{"compound": "gas-phase reaction SnF3Cl → SnF2Cl + F", "method": "a collision-limit estimate on PBE0-D3(BJ)", "remark": "not checked against measurements", "log10 of an upper bound on the high-pressure rate constant in s⁻¹ (200 °C)": -30.0, "log10 of an upper bound on the high-pressure rate constant in s⁻¹ (300 °C)": -21.7, "log10 of an upper bound on the high-pressure rate constant in s⁻¹ (400 °C)": -15.8}
{"compound": "gas-phase reaction V(NEtMe)4 → V(NEtMe)3 + NEtMe", "method": "a collision-limit estimate on r2SCAN-D4//PBE0-D3(BJ)", "remark": "not checked against measurements", "log10 of an upper bound on the high-pressure rate constant in s⁻¹ (200 °C)": -10.7, "log10 of an upper bound on the high-pressure rate constant in s⁻¹ (300 °C)": -5.3, "log10 of an upper bound on the high-pressure rate constant in s⁻¹ (400 °C)": -1.4}
{"compound": "gas-phase reaction CrCl → Cr + Cl", "method": "a collision-limit estimate on ωB97M(2)//PBE0-D3(BJ)", "remark": "not checked against measurements", "log10 of an upper bound on the high-pressure rate constant in s⁻¹ (200 °C)": -27.5, "log10 of an upper bound on the high-pressure rate constant in s⁻¹ (300 °C)": -20.2, "log10 of an upper bound on the high-pressure rate constant in s⁻¹ (400 °C)": -15.0}
{"compound": "the gas-phase reaction Rh(C5Me5)(CO)2 → Rh(C5Me5)(CO) + CO", "method": "a collision-limit estimate on CCSD(T)//PBE0-D3(BJ)", "remark": "not checked against measurements; a ground state's spin is unsure", "log10 of an upper bound on the high-pressure rate constant in s⁻¹ (200 °C)": -6.2, "log10 of an upper bound on the high-pressure rate constant in s⁻¹ (300 °C)": -1.9, "log10 of an upper bound on the high-pressure rate constant in s⁻¹ (400 °C)": 1.0}
{"compound": "gas-phase reaction PH2Br → PH2 + Br", "method": "a collision-limit estimate on CCSD(T)//PBE0-D3(BJ)", "remark": "not checked against measurements", "log10 of an upper bound on the high-pressure rate constant in s⁻¹ (200 °C)": -12.7, "log10 of an upper bound on the high-pressure rate constant in s⁻¹ (300 °C)": -7.7, "log10 of an upper bound on the high-pressure rate constant in s⁻¹ (400 °C)": -4.2}
{"compound": "gas-phase reaction ZrFCl3 → ZrFCl2 + Cl", "method": "a collision-limit estimate on CCSD(T)//PBE0-D3(BJ)", "remark": "not checked against measurements", "log10 of an upper bound on the high-pressure rate constant in s⁻¹ (200 °C)": -35.2, "log10 of an upper bound on the high-pressure rate constant in s⁻¹ (300 °C)": -26.1, "log10 of an upper bound on the high-pressure rate constant in s⁻¹ (400 °C)": -19.7}
{"compound": "gas-phase reaction Si(GeH3)(OMe)3 → Si(OMe)3 + GeH3", "method": "a collision-limit estimate on CCSD(T)//PBE0-D3(BJ)", "remark": "not checked against measurements", "log10 of an upper bound on the high-pressure rate constant in s⁻¹ (200 °C)": -17.8, "log10 of an upper bound on the high-pressure rate constant in s⁻¹ (300 °C)": -11.5, "log10 of an upper bound on the high-pressure rate constant in s⁻¹ (400 °C)": -7.1}
{"compound": "the gas-phase reaction TiF2 → TiF + F", "method": "a collision-limit estimate on CCSD(T)//PBE0-D3(BJ)", "remark": "not checked against measurements", "log10 of an upper bound on the high-pressure rate constant in s⁻¹ (200 °C)": -53.5, "log10 of an upper bound on the high-pressure rate constant in s⁻¹ (300 °C)": -41.3, "log10 of an upper bound on the high-pressure rate constant in s⁻¹ (400 °C)": -32.8}